Computed values

Within RPBE, Zn at the Ir(111)/TiN(111) coincidence interface with Ti-terminated TiN (one solute atom per 1.02 nm², matched at 16:13 surface cells, rotated by 13.9°, TiN strained by 0.8% and 0.8%) (remark: the same calculation in r2SCAN missed its lab check; an idealized interface, with no sites tried inside the TiN; the conductor would break within itself first) is found to have a Rice-Wang strengthening energy per solute atom (positive = strengthening, negative = embrittling), solute remaining on the Ir surface of -0.65 eV. Within r2SCAN meta-GGA, a Ga-site vacancy with 2 H atoms added, near the interface of Al2O3 on (0001) GaN (3.4 Å into the GaN from interface 1, the Ga face, (0001), of GaN against Al2O3) (remark: one site in one model; one charge is only metastable; includes a wider rearrangement of the stack; the same calculation in HSE06 missed its lab check) is found to have a (+4/+3) charge transition level above the VBM of GaN of -0.22 eV. A neutral Sb atom on N's site in clean GaN(0001)-2×2 with Ga adatoms (1.05 nm² cell) was studied in RPBE//r²SCAN+rVV10 (remark: r2SCAN+rVV10 missed its lab check; includes a rearrangement of the surface), where its ΔE(6→4), negative when favorable equals -0.80 eV. An O atom (bonded to 1 H at 0.98 Å, 1 Ga at 1.91 Å and 1 Zn at 2.04 Å; bonded to the added H; 1.6 Å into the amorphous InGa3Zn2O8 from the interface) at Sn on Ga's site with added H (charge 0; 1.1 Å into the amorphous InGa3Zn2O8 from the interface) in a stack of non-crystalline Al2O3 layer over a non-crystalline InGa3Zn2O8 underlayer was studied in HSE06 ΔSCF (remark: atoms' shifts narrowly missed their lab check; one small model of the interface), where its core-level shift (CLS) of O 1s from its mean binding energy inside the pristine (defect-free) amorphous InGa3Zn2O8 equals 0.46 eV. Within r2SCAN meta-GGA, a complex of a W-for-Hf substitution and an interstitial H atom in HfZrO4 (Pc) (net spin 2 μB at charge -1 and 1 μB at charge -2, in a metastable form at charge -1) (remark: such energies were too low in their lab check) is found to have a vertical photoionization energy for electron emission from charge state -2 of 1.87 eV. An O atom (bonded to 4 In at 2.22 to 2.62 Å) in amorphous In-Zn oxide (In:Zn = 5:1) (defect-free, quenched sample 7) was studied in LAK on r²SCAN geometries (remark: such values missed their lab check; a learned potential made the glass; the sign means little, as η is near 1), where its NQCC C_Q for ¹⁷O equals 1.52 MHz. Ti[N(CH3)2]4 adsorbed on the clean (100) surface of Cu (coverage 0.99 per nm², intact) was studied in rev-vdW-DF2, where its shortest Ti-Cu bond length between adsorbate and surface equals 2.98 angstrom. Within DD-PBE0 on HSE06 geometries, a complex of a Hf-for-Al substitution and a vacant Al site in alpha-Al2O3 (charge +2, spin 2, about C1 symmetry) (remark: the ground state is unsure) is found to have a N↑ − N↓ summed over all Al atoms of -0.07 electrons, a N↑ − N↓ summed over all Hf atoms of 0.00 electrons and a N↑ − N↓ summed over all O atoms of 4.07 electrons. Within DD-r²SCAN, a complex of a Hf-for-Si substitution and an interstitial F atom in alpha-quartz SiO2 (net spin 1 μB at charge 0 and 0 μB at charge -1, in a metastable form at charge 0) is found to have an acceptor ionization energy (-1/0) of 3.47 eV and a (-1/0) CTL below the CBM of 7.11 eV. the second intermediate in W–O bond cleavage of WO2(OH)-OWO2OH (WO3 cluster model) by HBr in water (3 further explicit waters, etchant at 1 mol/L, its parts already together, a path on which the metal first binds the new group; at this point: with the bond whole and a new group other than water on the metal) was studied in B3LYP-D4/C-PCM, where its W–O_LG distance (LG: leaving group) equals 2.275 angstrom, its new-bond length d(W–Br) equals 2.598 angstrom and its angle of the new bond relative to the bond to the leaving group equals 81 degrees. Within DD-PBE0 on HSE06 geometries, a complex of a F-for-O substitution and a Lu-for-Hf substitution in monoclinic HfO2 (P21/c) (charge +1, spin 1/2, on the O site with 3 Hf at a mean 2.08 Å, about C1 symmetry, nucleus: Hf with 7 O at 2.06 to 2.18 Å, 2.13 Å from the atom with the most spin) is found to have a ∫(ρ↑ − ρ↓) dV over the atom's Voronoi cell of -0.018 electrons. Within TASK on r²SCAN geometries, rutile GeO2 (P42/mnm) with Sb/(Sb+Ge) = 4.17% (1.5×10²¹ cm⁻³) (periodic array of neutral dopants, at the undoped r2SCAN lattice, no spin-orbit coupling) (remark: not checked against measurements) is found to have an EF − EC (rigid-band approximation, undoped host at the same electron concentration) of 1.215 eV and a rigid-band density of states at the Fermi level of the undoped host at the same electron concentration of 2.4e+21 per eV per cm³. Within r²SCAN on HSE06 geometries, a complex of a Li-for-Al substitution and a S-for-N substitution in AlN (charge +2, spin 3/2, about C3v symmetry, nucleus: N with 4 Al at 1.87 to 1.90 Å, 2.91 Å from the atom with the most spin, mean of 6 alike) (remark: the ground state is unsure; in a test radical the isotropic part was over 25% off the all-electron value) is found to have a ¹⁴N isotropic hyperfine coupling constant of 1.05 MHz and a dipolar hyperfine coupling T of ¹⁴N (A∥ = A_iso + 2T) of 0.83 MHz. Within transition-state theory on ωB97M-V//r²SCAN+rVV10, the ligand transfer Cl* + CF3COOH → CF3COO* + HCl, which hands CF3COO to a top Mg atom (originally bonded to 5 Cl) on MgCl2 (10-14) surface (1.56 nm² cell) (remark: r2SCAN+rVV10 missed its lab check on barriers; a lower path may exist; the products lie above the transition state) is found to have a log10(rate/s⁻¹) per free site, from the gas at 1 Torr and 150 °C of 3.7, a log10(rate/s⁻¹) per free site, from the gas at 1 Torr and 250 °C of 2.9, a log10(rate/s⁻¹) per free site, from the gas at 1 Torr and 350 °C of 2.5, a log10 of the unimolecular rate constant in s⁻¹ at 150 °C, adsorbed state to transition state of 5.2, a log10 of the unimolecular rate constant in s⁻¹ at 250 °C, adsorbed state to transition state of 6.6 and a log10 of the unimolecular rate constant in s⁻¹ at 350 °C, adsorbed state to transition state of 7.5. Within r²SCAN-D4/SMD//B3LYP-D4, the breaking of the Si–O bond of Si(CH3)2–O by HF in aqueous solution, in the Si(CH3)2O(SiH2O)3 ring representing a low-k organosilicate (3 further explicit waters, etchant at 1 mol/L, associative path) (remark: this method missed its lab check; in ωB97M-V/SMD it lies below a neighboring minimum, so is no barrier from that side) is found to have a ΔG‡(TS1) relative to separated reactants (Si–F formation + 2 H transfers, 25 °C) of 87.4 kJ/mol and a Gibbs energy change from the separated reactants to transition state 2 (Si–O bond scission accompanied by 2 hydrogen transfers) at 25 °C of 82.0 kJ/mol. zirconium on the aluminum site near the interface of a-ZrO2 on a-Al2O3 (1.0 Å into the amorphous Al2O3 from interface 1, at a site bonded to 5 O) was studied in r2SCAN meta-GGA (remark: one site in one model; a metastable level in HSE06; the glass itself may hold the carrier; the same calculation in HSE06 missed its lab check), where its E(+1/0) − EV, with EV of amorphous ZrO2 equals 3.92 eV.